First-principles data

Hf$_{6}$In$_{5}$Sb (space group Cmmm, orthorhombic) | DFT-PBEsol | density of states within about 0.4 eV of the Fermi level: 0.627 states/eV per atom | shear modulus (Hill average): 44.29 GPa | Young's modulus (Hill average): 116.8 GPa | Poisson's ratio (Hill average): 0.319 | longitudinal speed of sound in a polycrystal: 3.776 km/s | transverse speed of sound in a polycrystal: 1.948 km/s
gamma′-tetracobalt nitride, Mg replacing Co (Mg$_{Co}$) (12-fold site), Mg doping level: 3.12% | DFT-r2SCAN | density of states within about 0.4 eV of the Fermi level: 0.841 states/eV per atom | spin polarisation near the Fermi level: -77.29 % | net spin moment of the cell: 51.35 μB | largest spin moment on one atom: 2.110 μB
HfTaSe (space group P4/nmm, tetragonal) | r2SCAN+D3(BJ) | lattice constant a: 3.478 Å | lattice constant c: 9.782 Å
Sr$_{2}$In$_{4}$O$_{7}$N (space group P1, triclinic), long dopant–dopant distance | vdW-DF-C09 | net spin moment of the cell: 2 μB | largest spin moment on one atom: 0.656 μB
VNi, (110) film, ~9 Å thick ({100} of the parent cubic lattice), outermost Ni replaced by Pd | DFT-r2SCAN | density of states within about 0.2 eV of the Fermi level: 1.310 states/eV per atom
Co2ZnAl3 (space group P4/mmm), (110) surface, 8.1 Å film | N12 | net moment: 0.14 μB per atom
K$_{2}$TlSbCl$_{6}$ (space group R3, rhombohedral), neutral K monovacancy (V$_{K}$) (site 1 of 2), 30-atom supercell | DFT-HSE06 (remark: doubtful) | net spin moment of the cell: 0.500 μB | largest spin moment on one atom: 0.130 μB
gamma-indium monoselenide (space group R3m, rhombohedral), Zn replacing Se (Zn$_{Se}$) (site 2 of 2), 1/14 substitution | DFT (LDA) (remark: doubtful: it includes the strain energy of another functional's geometry) | substitution energy: 2.70 eV
Co6HfZrTiSi6 (space group Fmm2) | DFT-HSE06 | density of states within about 0.4 eV of the Fermi level: 0.311 states/eV per atom
CaCoPdGe$_{2}$ (space group I-4m2, tetragonal) | optPBE-vdW | density of states within about 0.4 eV of the Fermi level: 0.616 states/eV per atom | spin polarisation near the Fermi level: -2.35 % | largest spin moment on one atom: 0.787 μB
Ba$_{2}$SnBi$_{2}$ (space group P4/mbm, tetragonal), neutral H interstitial (H$_{i}$), 30-atom supercell | WC | density of states within about 0.4 eV of the Fermi level: 0.470 states/eV per atom
Cu5Sn (space group F-43m), neutral Cu vacancy (16-fold site), 24-atom cell, Cu-rich | DFT-PBEsol | defect formation energy: 0.57 eV
CdHg$_{2}$STe$_{2}$ (space group Cmc2$_{1}$, orthorhombic) | DFT-r2SCAN | calculated band gap: 0.19 eV
Y3Sb2S (space group P-3m1), (10-10) surface, 10.8 Å film | DFT-PBEsol | calculated band gap: 0.00 eV
4Ha-tantalum diselenide, Ga replacing Ta (Ga$_{Ta}$) (site 1 of 3), Ga doping level: 25% | BEEF-vdW | density of states within about 0.4 eV of the Fermi level: 0.646 states/eV per atom
Ni$_{3}$Al$_{2}$AgCu$_{9}$ (space group Cm, monoclinic) | DFT-PBEsol | density of states within about 0.4 eV of the Fermi level: 0.498 states/eV per atom | energy of mixing from NiAgCu3 and NiAlCu3 in the R3m structure: -18.93 meV/atom
WSnS$_{2}$Te$_{2}$ (space group Cm, monoclinic), As replacing Te (As$_{Te}$) (9-fold site), 1/12 substitution | rVV10 (remark: doubtful) | substitution energy: 0.22 eV
(11-20)-oriented Ti$_{2}$Si surface (space group P6$_{3}$/mmc, hexagonal), 8.8-Å-thick slab | DFT (LDA) (remark: doubtful: it includes the strain energy of another functional's geometry) | surface energy: 2.20 J/m²
Fe5PtPdNi3 (space group P4mm), (110) surface, 7.3 Å film | DFT-r2SCAN | work function: 4.66 eV
Y$_{3}$SnTe$_{2}$ (space group Immm, orthorhombic), I replacing Te (I$_{Te}$), I doping level: 5.56% | DFT-PBEsol | density of states within about 0.4 eV of the Fermi level: 0.375 states/eV per atom
Mg$_{4}$RhNi (space group P4/mmm, tetragonal) | DFT-HSE06 (remark: doubtful) | density of states within about 0.2 eV of the Fermi level: 0.327 states/eV per atom
ScPdGa4 (space group P21/m), Cd substituting for Ga (10-fold site), 1 in 16 | DFT-PBEsol | substitution energy: 0.49 eV
Hf6Fe5Co (space group Immm), (001) surface, 6.6 Å film | MACE-MPA-0 (machine-learned potential) | surface energy: 1.96 J/m²
Ni3TeO6-type Mn$_{2}$FeWO$_{6}$, neutral antisite Mn on the W sublattice (Mn$_{W}$), 40-atom cell, chemical potentials of the pure elements | DFT-PBEsol | defect formation energy: 0.58 eV
Cd2GeSe4 (space group I-4), neutral O interstitial, 35-atom cell, from the pure elements | DFT-r2SCAN | defect formation energy: -0.48 eV
(110)-oriented Nb$_{5}$Ru surface (space group P4/mmm, tetragonal), 4.5-Å-thick slab | r2SCAN+D3(BJ) | calculated band gap: 0.00 eV
V$_{3}$Fe$_{3}$Al$_{2}$ (space group R3m, rhombohedral) | DFT-PBEsol | density of states within about 0.4 eV of the Fermi level: 0.629 states/eV per atom | spin polarisation near the Fermi level: -2.79 % | largest spin moment on one atom: 1.457 μB
SrRhAs (space group P6$_{3}$/mmc, hexagonal) | DFT (LDA) (remark: doubtful: it includes the strain energy of another functional's geometry) | energy of formation: -0.80 eV per atom
IrRhAl2 (space group Fm-3m), (110) surface, 4.2 Å film | DFT-PBEsol | surface energy: 2.33 J/m²
CaY$_{3}$Pt$_{8}$ (space group P3m1, trigonal), neutral Y monovacancy (V$_{Y}$) (next to 12 Pt and 4 Y), 36-atom supercell | DFT-r2SCAN | mean outward shift of the defect site's first shell of neighbours: -0.085 Å | largest shift of a host atom: 0.591 Å
Nb$_{4}$Ru$_{5}$Zn (space group P4/mmm, tetragonal), neutral Zn monovacancy (V$_{Zn}$), 40-atom supercell | BEEF-vdW | density of states within about 0.4 eV of the Fermi level: 0.995 states/eV per atom
(110)-oriented strontium hexafluorogermanate surface (space group Fm-3m, cubic), 14.9-Å-thick slab | r2SCAN+SOC | ionization potential: 8.27 eV